First-principles data

We ran PBE+U on Cr5Fe2Na5O12 (C2) and found that its lattice parameter along the a axis is 5.505 angstrom, its b lattice parameter is 9.235 angstrom, its c is 10.17 angstrom and its angle β between the conventional lattice vectors a and c is 99.50 °.
When Se4TaW (P-6m2) is calculated with GGA-PBEsol (remark: doubtful: it includes the strain energy of another functional's geometry), the ΔH_f is -0.65 eV per atom.
We ran GGA-PBE on Fe4MnNb (P-6m2) and found that its ΔH_f is -0.05 eV per atom.
We ran PET-OMat-S (machine-learned potential) on 10H-CSi (P3m1) (ε_[0001] = -3.6%, uniaxial) and found that its strain energy is 23.22 meV per atom and its uniaxial stress (tension positive) is -19.82 GPa.